First-principles data

formula	space group	method	result
La-Ga-Al compound LaGa3Al2	P-3m1	PBEsol	elastic constant C33 122.5 GPa; elastic constant C44 49.62 GPa; resistivity times mean free path, ρλ (in the basal plane) 14.50 10⁻¹⁶ Ω m²; Poisson's ratio (Hill average) 0.268; longitudinal speed of sound in a polycrystal 4.721 km/s; transverse speed of sound in a polycrystal 2.657 km/s
V-Mo compound V3Mo2	R-3m	HSE06	elastic constant C33 292.6 GPa; elastic constant C44 112.2 GPa; Poisson's ratio (Hill average) 0.339; longitudinal speed of sound in a polycrystal 6.527 km/s; transverse speed of sound in a polycrystal 3.221 km/s; elastic Debye temperature 447.7 K
La-Y-Bi compound LaYBi2	R-3m	HSE12	elastic constant C33 85.21 GPa; elastic constant C44 45.58 GPa; Poisson's ratio (Hill average) 0.250; longitudinal speed of sound in a polycrystal 3.551 km/s; transverse speed of sound in a polycrystal 2.051 km/s; elastic Debye temperature 209.5 K
Zr3Mo3N4	R32	PBEsol	elastic constant C33 400.5 GPa; elastic constant C44 134.1 GPa; Poisson's ratio (Hill average) 0.297; longitudinal speed of sound in a polycrystal 7.243 km/s; transverse speed of sound in a polycrystal 3.893 km/s; elastic Debye temperature 558.5 K
yttrium ruthenium iridium silicide YRuIrSi2	I-4m2	PBEsol	elastic constant C33 290.9 GPa; elastic constant C44 95.19 GPa; Drude plasma energy (mean over directions) 4.944 eV; Drude plasma energy (in the basal plane) 4.235 eV; Drude plasma energy (along c) 6.121 eV; resistivity times mean free path, ρλ (mean over directions) 14.13 10⁻¹⁶ Ω m²
ordered Ge0.25Si0.75	P-6m2	r²SCAN	elastic constant C33 216.2 GPa; elastic constant C44 52.43 GPa; Poisson's ratio (Hill average) 0.208; Vickers hardness (empirical estimate) 9.994 GPa; longitudinal speed of sound in a polycrystal 7.549 km/s; transverse speed of sound in a polycrystal 4.585 km/s
NbNi2Al3	P4/mmm	PBEsol	elastic constant C33 211.0 GPa; elastic constant C44 125.1 GPa; Drude plasma energy (mean over directions) 4.877 eV; Drude plasma energy (in the basal plane) 4.853 eV; Drude plasma energy (along c) 4.923 eV; resistivity times mean free path, ρλ (mean over directions) 12.12 10⁻¹⁶ Ω m²
W-Pd-In compound WPd2In	P4/mmm	PBEsol	elastic constant C33 247.5 GPa; elastic constant C44 75.21 GPa; Drude plasma energy (mean over directions) 5.817 eV; Drude plasma energy (in the basal plane) 5.842 eV; Drude plasma energy (along c) 5.766 eV; resistivity times mean free path, ρλ (mean over directions) 9.798 10⁻¹⁶ Ω m²
Hf-Au-Al compound HfAu4Al3	P4/mmm	PBEsol	elastic constant C33 183.3 GPa; elastic constant C44 34.12 GPa; Poisson's ratio (Hill average) 0.403; longitudinal speed of sound in a polycrystal 3.773 km/s; transverse speed of sound in a polycrystal 1.520 km/s; elastic Debye temperature 200.5 K
B3AlAsSb3	P3m1	HSE06	elastic constant C33 245.5 GPa; elastic constant C44 50.20 GPa; Poisson's ratio (Hill average) 0.228; Vickers hardness (empirical estimate) 8.991 GPa; longitudinal speed of sound in a polycrystal 5.593 km/s; transverse speed of sound in a polycrystal 3.319 km/s
CsScGeBr6	P312	PBEsol	elastic constant C33 14.37 GPa; elastic constant C44 5.19 GPa; Poisson's ratio (Hill average) 0.345; longitudinal speed of sound in a polycrystal 2.363 km/s; transverse speed of sound in a polycrystal 1.149 km/s; elastic Debye temperature 114.4 K
NbVN	P31m	PBEsol	elastic constant C33 455.8 GPa; elastic constant C44 156.8 GPa; Poisson's ratio (Hill average) 0.279; longitudinal speed of sound in a polycrystal 7.931 km/s; transverse speed of sound in a polycrystal 4.392 km/s; elastic Debye temperature 641.5 K